Simulation summary

r2SCAN+rVV10 gives initially bare Ni(100), after adsorbing 16.7 S per nm² (0.96 nm² cell) (remark: a rebuilt layer, which a real surface needn't reach; from a provisional projection; its electronic state is in doubt) a back-bond strength as mean ICOHP before modification, Ni–Ni bonds that stay intact at surface Ni bonding to 2 added S of -1.02 eV and an average back-bond ICOHP to Ni after surface modification (unbroken bonds, surface Ni with 2 added S) of -0.97 eV.